[PET-OMat-S (machine-learned potential)] tetragonal NaInO (P4/mmm, #123), -0.5% biaxial strain in the (001) plane: volume = 17.2 A^3/atom
[PET-OMat-S (machine-learned potential)] monoclinic Al3GaIn2N6 (Cm, #8): volume = 12.4 A^3/atom